DD-PBE0 on HSE06 geometries run on zinc-blende gallium monoarsenide, complex formed by an oxygen substitutional on arsenic and a tellurium substitutional on arsenic (O(As)–Te(As)), charge +1, spin 1/2, about C1 symmetry, nucleus: Te with 4 Ga at 2.67 to 2.74 Å, part of the defect, 4.58 Å from the atom with the most spin (remark: this charge is never the stable one) finished: net spin on the atom (in its Voronoi cell) = 0.011 electrons
r2SCAN run on chromium at the Σ7 (321)[-111] symmetric tilt grain boundary in body-centered cubic molybdenum, one solute atom per 0.93 nm² (remark: only its sign was checked against measurements) finished: Rice-Wang change in the work of separation per solute atom (negative if embrittling) (solute at its most stable site on either fracture surface) = -0.04 eV, change in the work of separation per area (solute at its most stable site on either fracture surface) = -0.01 J/m²